DFT results

crystal  space group  functional  result
Ba2LaWO6  P21/c  r2SCAN+U  sizes of spin moments (with spin-orbit coupling, W) 0.41 μB; net spin moment (with spin-orbit coupling) 0.96 μB per formula unit
Na5USe5  C2/m  r2SCAN+rVV10  sizes of spin moments (with spin-orbit coupling, U) 1.23 μB